{"formula": "alpha-cristobalite silicon(IV) oxide", "case": "(100) surface plane, 7.6-Å-thick slab", "expt.": "SiO2 (phase not stated): electron affinity = 0.9 eV", "xc": "DFT (PBE)", "electron affinity χ [eV]": 2.37}
{"formula": "aluminum(III) oxide (Al₂O₃)", "sg": "R3m, #160", "case": "(112̄0) surface plane, 10.6-Å-thick slab", "expt.": "Al2O3 (amorphous): electron affinity = 3 eV", "xc": "HSE06@PBE", "electron affinity χ [eV]": 3.04}
{"formula": "BeZnO₂", "sg": "I4̄2d, #122", "case": "(110) surface plane, 9.1-Å-thick slab", "xc": "DFT (PBE)", "electron affinity χ [eV]": 3.62}
{"formula": "Al₃As₂Sb", "sg": "Imm2, #44", "case": "(010) surface plane, 18.6-Å-thick slab", "xc": "DFT (PBEsol)", "electron affinity χ [eV]": 4.40}
{"formula": "carbon (C)", "sg": "Fd3̄m, #227", "case": "(110) surface plane, H-terminated 3.8 Å slab", "xc": "DFT (PBEsol)", "electron affinity χ [eV]": 1.07}
{"formula": "SnSi₂CGe₂", "sg": "Imm2, #44", "case": "(100) surface plane, 3.6-Å-thick slab", "xc": "DFT (PBEsol)", "electron affinity χ [eV]": 4.01}
{"formula": "ordered TiPtGe₀.₅Si₀.₅", "sg": "R3m, #160", "case": "(112̄0) surface plane, 8.3-Å-thick slab", "xc": "DFT (LDA)", "electron affinity χ [eV]": 4.42}
{"formula": "4H-carborundum", "case": "(101̄0) surface plane, H-terminated 10.7 Å slab", "xc": "DFT (r2SCAN)", "electron affinity χ [eV]": 2.20}
{"formula": "ordered In₀.₅Ga₀.₅Sb", "sg": "P3m1, #156", "case": "(112̄0) surface plane, 6.7-Å-thick slab", "xc": "DFT (PBE)", "electron affinity χ [eV]": 4.37}
{"formula": "InBP₂", "sg": "R3m, #160", "case": "(112̄0) surface plane, 5.5-Å-thick slab", "xc": "DFT (PBE)", "electron affinity χ [eV]": 4.13}
{"formula": "CuPt-ordered InGaAs2", "sg": "R3m", "case": "(11-20) surface, 12.5 Å film", "xc": "PBE+D3(BJ)", "electron affinity χ [eV]": 4.12}
{"formula": "GdYSb₂", "sg": "R3̄m, #166", "case": "(112̄0) surface plane, 4.4-Å-thick slab", "xc": "DFT (PBE)", "electron affinity χ [eV]": 3.77}
{"formula": "ordered Al₀.₂Sc₀.₈N", "sg": "I4/m, #87", "case": "(100) surface plane, 3.5-Å-thick slab", "xc": "DFT (r2SCAN)", "electron affinity χ [eV]": 2.18}
{"formula": "β-GaAlO₃", "case": "(100) surface plane, 5.9-Å-thick slab", "xc": "LAK", "electron affinity χ [eV]": 3.52}
{"formula": "InS", "case": "sheet", "xc": "PBE+D3(BJ)", "electron affinity χ [eV]": 4.52}
{"formula": "CsTlClI", "sg": "P4mm, #99", "case": "(110) surface plane, 3.5-Å-thick slab", "xc": "DFT (PBE)", "electron affinity χ [eV]": 2.05}
{"formula": "InAl2P3", "sg": "P3m1", "case": "(11-20) surface, 4.0 Å film", "xc": "DFT (LDA)", "electron affinity χ [eV]": 3.94}
{"formula": "TaVO₅", "sg": "P2₁/m, #11", "case": "(010) surface plane, 9.3-Å-thick slab", "xc": "DFT (PBEsol)", "electron affinity χ [eV]": 5.30}
{"formula": "B₂NP", "sg": "R3m, #160", "case": "(112̄0) surface plane, 5.8-Å-thick slab", "xc": "vdW-DF-cx", "electron affinity χ [eV]": 4.25}
{"formula": "tetradymite-type Bi₂Se₂Te", "case": "two-dimensional structure, thickness 1 layer", "xc": "HSE06@PBE", "electron affinity χ [eV]": 4.50}
{"formula": "In₂NP", "sg": "P3m1, #156", "case": "(112̄0) surface plane, 5.7-Å-thick slab", "xc": "DFT (PBEsol)", "electron affinity χ [eV]": 4.63}
{"formula": "2H-SnS2", "sg": "P-3m1", "case": "sheet, 3 layers", "expt.": "SnS2 (P-3m1): electron affinity = 4.16 eV (single crystal, 300 K, slight surface contamination, possible band bending, XPS and IPES)", "xc": "hybrid DFT (HSE06)", "electron affinity χ [eV]": 4.97}
{"formula": "indium monoarsenide (InAs)", "case": "(110)-oriented film, around 9 angstroms thick, outermost arsenic swapped out for phosphorus", "xc": "DFT (PBE)", "electron affinity χ [eV]": 4.29}
{"formula": "SnPt₂S₂Se₄", "sg": "C2, #5", "case": "two-dimensional structure, thickness 1 layer", "xc": "DFT (LDA)", "electron affinity χ [eV]": 4.56}